Computed values

Within r2SCAN on r2SCAN+rVV10 geometries, an F atom (bonded to Ti) of intact adsorbed TiF4 on bare Rh(111) (coverage 1.01 per nm²) is found to have a net Bader charge of the fluorine atom in the ground state of -0.62 e, a Bader atomic charge q(F) in the core-hole final state, hole charge counted of 0.03 e and a change in adsorbate Bader electron population from the ground state to the core-hole state (overestimates electron transfer) of 0.62.
Within hybrid DFT (HSE06), Cu on Hf's site in monoclinic HfO2 (space group P21/c) (charge -2, spin 1/2, about C1 symmetry, nucleus: O with 1 Cu at 1.96 Å and 3 Hf at 2.12 to 2.23 Å, 1.96 Å from the atom with the most spin) is found to have a smallest-magnitude principal value of the ¹⁷O hyperfine tensor of -24.5 MHz, a ¹⁷O A-tensor eigenvalue of intermediate magnitude of -24.7 MHz, an oxygen-17 hyperfine interaction tensor eigenvalue farthest from zero of -49.7 MHz and a core spin-polarisation contribution to A_iso(¹⁷O) of 5.92 MHz.
Within LAK on r2SCAN geometries, an In atom (bonded to 6 O; 2.82 Å from the defect) at interstitial H (charge -1; as H on metal; nearest metals In at 1.8 Å, In at 2.1 Å, In at 2.8 Å, In at 2.8 Å and In at 2.8 Å) in amorphous indium gallium zinc oxide with an atomic ratio of In:Ga:Zn = 10:1:1 (remark: such values missed their lab check, which had only other elements; a learned potential made the glass; usually not the lowest form at this charge) is found to have a ¹¹⁵In C_Q of 126 MHz.
Within harmonic transition-state theory on r2SCAN+rVV10//rev-vdW-DF2, the reaction N2H4* → 2 NH2* on Ru(0001) precovered with 1.3 PhEt per nm² (1.59 nm² cell, PhEt: ethylbenzene) (remark: the same calculation in rev-vdW-DF2 missed its lab check on clean surfaces' barriers; any barrier to entering the layer is left out) is found to have a log10(reaction probability per collision from the gas) at 300 °C, site blocking by the layer ignored of 0.0.